[r2SCAN+U] Ca2 Mo1 Nb1 O6 (#14), evaluated at temperature T = 300 K: median mean free path of heat carriers = 38 nm, median group velocity of heat-carrying phonons = 3.7 km/s, median lifetime of heat-carrying phonons = 8.1 ps
[r2SCAN+U] KBaMnO4 (Pnma), at 300 K: median mean free path of heat carriers = 3.6 nm, median group velocity of heat-carrying phonons = 2.1 km/s, median lifetime of heat-carrying phonons = 1.9 ps
[r2SCAN meta-GGA] Bi2 O1 S2 (#36), evaluated at temperature T = 300 K: median mean free path of heat carriers = 13 nm, median group velocity of heat-carrying phonons = 1.6 km/s, median lifetime of heat-carrying phonons = 8.0 ps
[r2SCAN+U] Ag1 Co1 F6 Rh1 (#149), evaluated at temperature T = 300 K: median mean free path of heat carriers = 8.4 nm, median group velocity of heat-carrying phonons = 1.7 km/s, median lifetime of heat-carrying phonons = 4.5 ps
[r2SCAN meta-GGA] Ge2 Mg1 O5 (#2), evaluated at temperature T = 300 K: median mean free path of heat carriers = 36 nm, median group velocity of heat-carrying phonons = 3.9 km/s, median lifetime of heat-carrying phonons = 9.1 ps
[r2SCAN meta-GGA] B2 Cl1 O4 Pr1 (#2), evaluated at temperature T = 600 K: median mean free path of heat carriers = 2.1 nm, median group velocity of heat-carrying phonons = 3.8 km/s, median lifetime of heat-carrying phonons = 0.55 ps
[r2SCAN meta-GGA] InO(OH) (Pmn21), at 600 K: median mean free path of heat carriers = 23 nm, median group velocity of heat-carrying phonons = 3.0 km/s, median lifetime of heat-carrying phonons = 6.9 ps
[r2SCAN+U] C2 Mg1 Mn1 O6 (#148), evaluated at temperature T = 600 K: median mean free path of heat carriers = 7.5 nm, median group velocity of heat-carrying phonons = 3.5 km/s, median lifetime of heat-carrying phonons = 2.0 ps
[r2SCAN meta-GGA] dolomite-type SrSn(BO3)2, evaluated at temperature T = 600 K: median mean free path of heat carriers = 19 nm, median group velocity of heat-carrying phonons = 3.0 km/s, median lifetime of heat-carrying phonons = 4.8 ps
[r2SCAN+rVV10] In2 Se6 Zn3 (#146), evaluated at temperature T = 600 K: median mean free path of heat carriers = 50 nm, median group velocity of heat-carrying phonons = 1.8 km/s, median lifetime of heat-carrying phonons = 27 ps
[r2SCAN+rVV10] Cd1 S1 (#186), evaluated at temperature T = 300 K: median mean free path of heat carriers = 110 nm, median group velocity of heat-carrying phonons = 1.8 km/s, median lifetime of heat-carrying phonons = 52 ps
[r2SCAN+rVV10] IrSbS4 (C2/m), at 300 K: median mean free path of heat carriers = 93 nm, median group velocity of heat-carrying phonons = 3.1 km/s, median lifetime of heat-carrying phonons = 27 ps
[r2SCAN meta-GGA] Ba2 F10 Mg3 (#12), evaluated at temperature T = 300 K: median mean free path of heat carriers = 8.9 nm, median group velocity of heat-carrying phonons = 2.3 km/s, median lifetime of heat-carrying phonons = 3.9 ps
[r2SCAN meta-GGA] Ir1 P1 Sb1 (#14), evaluated at temperature T = 600 K: median mean free path of heat carriers = 83 nm, median group velocity of heat-carrying phonons = 2.8 km/s, median lifetime of heat-carrying phonons = 28 ps
[r2SCAN meta-GGA] X1-La2SiO5, evaluated at temperature T = 600 K: median mean free path of heat carriers = 9.3 nm, median group velocity of heat-carrying phonons = 2.7 km/s, median lifetime of heat-carrying phonons = 2.8 ps
[r2SCAN+rVV10] Cu1 F4 Pd1 (#14), evaluated at temperature T = 300 K: median mean free path of heat carriers = 7.4 nm, median group velocity of heat-carrying phonons = 2.2 km/s, median lifetime of heat-carrying phonons = 3.3 ps